Calculated properties

Crystal	Symmetry	System	Functional	Remark	Result
monoclinic Ca2Pt2Sn	No. 12	As at the Sn position, substitution level 1/6	PBEsol	-	density of electronic states g(E) within roughly 0.4 eV on either side of the Fermi level 0.440 states/eV per atom
SrPd2SiAs	I4mm	-	optPBE-vdW	-	density of electronic states g(E) within roughly 0.4 eV on either side of the Fermi level 0.500 states/eV per atom
monoclinic Ge6Si5C3	No. 8	neutral vacancy on the C sublattice (next to 1 Ge and 3 Si), 28-atom simulation cell	PBEsol	-	density of electronic states g(E) within roughly 0.4 eV on either side of the Fermi level 0.172 states/eV per atom
D019 Ti3In	No. 194	Ge at the Ti position, substitution level 1/18	PBEsol	-	density of electronic states g(E) within roughly 0.4 eV on either side of the Fermi level 1.217 states/eV per atom
rhombohedral CuPt3Co4O8	No. 166	-	OFR2	doubtful	density of electronic states g(E) within roughly 0.4 eV on either side of the Fermi level 0.283 states/eV per atom
orthorhombic Ta5WAs6	No. 38	-	r2SCAN	-	density of electronic states g(E) within roughly 0.4 eV on either side of the Fermi level 0.468 states/eV per atom; ΔH_mix relative to WAs (Cmcm) and TaAs (Cmcm) -9.559 meV per atom
rhombohedral La2PtSe	No. 166	Cl at the Se position, substitution level 1/7	PBEsol	-	density of electronic states g(E) within roughly 0.4 eV on either side of the Fermi level 0.713 states/eV per atom
Cu2Cr3AsS8	R-3m	-	PBEsol	-	density of electronic states g(E) within roughly 0.4 eV on either side of the Fermi level 0.399 states/eV per atom; degree of spin polarisation around E_F 63.08 %; maximum local spin moment 2.434 μ_B